the yttrium scandium indium nitride YSc<sub>2</sub>In<sub>2</sub>N<sub>5</sub> (Imm2, no. 44) (biaxial ε<sub>∥</sub> = -1%, (001) plane) was studied in DFT (PBEsol), where its average electron effective mass equals 0.27 mₑ.
Within DFT (PBE), Zn<sub>2</sub>PCl (P-4m2, no. 115) is found to have a lowest zone-center optical phonon frequency (negative if imaginary) of -139.4 cm-1.